Compound & Symmetry & Method & Remark & Enthalpy of mixing ΔH_mix from the F-43m end members InN and GaN [meV atom⁻¹] \\
\hline
luzonite-type In0.25Ga0.75N & - & HSE06 & doubtful: it includes the strain energy of another functional's geometry & 44.95 \\
In3GaN4 & P-43m & PBEsol & doubtful: it includes the strain energy of another functional's geometry & 29.78 \\